DFT results

| formula | case | method | remark | free-surface minus interface segregation energy per solute atom (Rice-Wang, negative = embrittling), with the most stable site on either fracture surface [eV] |
|---|---|---|---|---|
| Hf at the Σ11 (113)[1-10] symmetric tilt grain boundary of fcc Cu | one solute atom per 0.85 nm² | PBEsol | only its sign in r2SCAN was checked against measurements | 0.09 |